{"compound": "Ru₃₆W₂₄N₄₀ in the amorphous state", "system": "liquid-quenched, without atomic vibrations", "method": "LDA + Kubo-Greenwood on PBEsol geometries", "remark": "the same calculation in r2SCAN missed its lab check on glasses; a learned potential made the glass", "residual dc resistivity [μΩ cm]": 215}
{"compound": "aqueous cleavage of the Si-O bond of Si-OH at a corner of the cube Si8O12, whose other corners bear H (a cluster model of SiO2) by water (helped by H3PO4)", "system": "3 additional explicit water molecules, 1 M etchant, associative mechanism", "method": "r²SCAN-D4/SMD//B3LYP-D4", "remark": "this method missed its lab check", "activation free energy at 25 °C (largest rise from the reactants or any earlier minimum) [kJ/mol]": 72.7, "lg(k/s⁻¹) per bond from Eyring theory at 25 °C and c(etchant) = 1 mol/L": 0.1}
{"compound": "protonolysis reaction WO₂(OH)Cl(g) + H₂O(g) → WO₂(OH)₂(g) + HCl(g)", "method": "PW6B95-D3(BJ)//ωB97X-D3(BJ)", "remark": "the same calculation in ωB97M-V missed its lab check on transition metals' reaction enthalpies", "298 K reaction enthalpy [kJ/mol]": 19.9}
{"compound": "amorphous phase of SnO₂", "system": "reaction Sn-O + HBr → Sn-Br + H-O of one molecule with one Sn-O bond, for one 2.23 Å Sn–O bond chosen for its low-energy transition state, attacked Sn coordinated by 6 O, leaving O by 3 Sn, Sn–O–Sn angles 99° and 147° to that bond", "method": "r²SCAN+rVV10", "remark": "a learned potential made the glass; the molecule splits at another bond first", "calculated E_g(Γ) of the product cell [eV]": 0.61}